Relaxed structures from a DFT study of a free-standing (011) film of 8 cation layers cut from polar orthorhombic (Pca21) ZrO2; polar axis c, at -1.5% biaxial strain, bare

They can include metastable forms, forms that only their symmetry keeps from distorting, and reference structures, such as a clean host or a free molecule. Many lattices were held, and may come from another functional. Learned potentials proposed many of the starting structures, and made any amorphous part.

A film (32 O and 16 Zr atoms), relaxed in r2SCAN+rVV10:
48
Lattice="5.1941 0 0 0 7.0673 0 0 0 27.7" pbc="T T F"
O 4.232 1.698 7.012
O 1.562 1.732 7.077
O 1.179 5.289 7.24
Zr 0.384 0.112 7.339
O 3.802 4.548 7.51
Zr 0.244 3.398 7.586
Zr 2.964 1.699 8.718
O 4.152 6.9 8.762
O 1.498 0.11 9.035
Zr 2.671 5.307 8.987
O 1.797 3.408 9.149
O 4.607 2.793 9.333
O 3.957 5.079 10.638
O 3.295 1.067 10.742
Zr 5.095 6.944 10.735
O 1.366 5.407 10.883
Zr 0.397 3.535 11.069
O 0.715 1.507 11.5
O 2.208 3.318 12.128
Zr 2.578 1.362 12.634
Zr 2.936 5.087 12.665
O 4.236 6.784 12.702
O 4.769 3.899 12.825
O 1.708 6.696 13.267
O 3.741 1.774 14.335
O 1.172 1.915 14.4
Zr 0.02 0.164 14.534
O 3.119 4.584 14.647
Zr 5.04 3.474 14.912
O 0.504 5.32 15.083
O 3.745 6.966 16.065
Zr 2.545 1.784 16.173
Zr 2.216 5.449 16.331
O 1.134 0.252 16.398
O 1.441 3.446 16.606
O 4.19 2.883 16.665
O 3.551 5.127 17.867
Zr 4.768 7.028 18.094
O 2.994 1.129 18.203
O 1.063 5.485 18.198
Zr 5.045 3.694 18.54
O 0.466 1.693 18.746
Zr 2.508 5.374 19.796
Zr 2.161 1.831 19.883
O 3.624 3.389 19.916
O 4.345 6.256 19.865
O 1.2 3.721 20.126
O 1.943 0.039 20.688

A film (32 O and 16 Zr atoms), relaxed in r2SCAN+rVV10:
48
Lattice="5.1941 0 0 0 7.0673 0 0 0 28.2" pbc="T T F"
O 0.087 1.337 7.014
O 3.687 5.104 7.747
Zr 4.683 3.123 7.811
O 2.862 2.369 7.925
Zr 5.113 6.633 7.893
O 0.98 4.873 8.045
O 1.315 0.055 9.389
Zr 2.488 5.332 9.459
O 3.922 7.048 9.454
O 4.643 2.769 9.729
Zr 2.604 1.714 9.818
O 1.972 3.54 10.228
O 3.94 5.145 11.132
Zr 5.107 7.034 11.344
Zr 0.259 3.672 11.515
O 1.358 5.537 11.454
O 3.504 1.226 11.627
O 1.027 1.639 11.664
O 4.13 3.405 13.095
Zr 2.862 5.285 13.126
O 1.493 3.669 13.249
O 4.603 6.491 13.273
Zr 2.547 1.855 13.352
O 1.953 6.965 13.755
O 3.849 1.631 14.926
O 1.26 1.905 15.1
Zr 5.093 3.504 15.112
O 3.365 4.761 15.094
Zr 0.21 0.066 15.155
O 0.816 5.202 15.553
O 4.08 6.922 16.738
Zr 2.803 1.759 16.832
O 1.475 0.126 16.924
Zr 2.518 5.358 16.913
O 4.52 2.998 16.996
O 1.864 3.433 17.379
O 3.842 5.116 18.496
Zr 5.076 6.987 18.724
O 3.378 1.233 18.763
O 1.332 5.456 18.804
Zr 0.158 3.636 19.012
O 0.824 1.67 19.212
Zr 2.468 1.836 20.449
Zr 2.794 5.326 20.378
O 3.947 3.375 20.474
O 4.568 6.345 20.493
O 1.475 3.67 20.673
O 2.155 0.021 21.186
